Compound & Symmetry & System & Method & Result \\
\hline
Pd$_3$P$_2$S$_8$ & P$\bar{3}$m1 & N-for-S substitution (NS), 6i site, fractional coordinates 0.18, 0.82, 0.19, growth regime where this defect forms most readily & r2SCAN+rVV10 with HSE06 band edges & formation energy for E$_F$ in the middle of the band gap 2.90 eV \\
Ba$_3$RhZn & Pmmn & - & r2SCAN+rVV10 & exfoliation energy 41.0 meV/Å^2; E$_{exfol}$/atom 272 meV atom⁻¹; single-layer electronic density of states at the Fermi energy 0.88 per eV per atom; monolayer WF 2.08 eV; single-layer thickness (outermost atoms, center to center) 4.07 angstrom \\
La$_3$TiSb$_5$ & P6$_3$/mcm & neutral vacant Ti site (VTi), in the titanium-rich limit & r2SCAN+rVV10 & formation energy of the unrelaxed defect 2.75 eV; total moment difference (final − initial) 0.0 μB \\
NaCdAs & Pnma & Na self-interstitial ($\mathrm{Na_{i}}$), at the defect's most favorable μ limit & r2SCAN with HSE06 band edges & formation energy at the VBM for charge state +1 0.83 eV; formation energy at the VBM for charge state 0 1.06 eV \\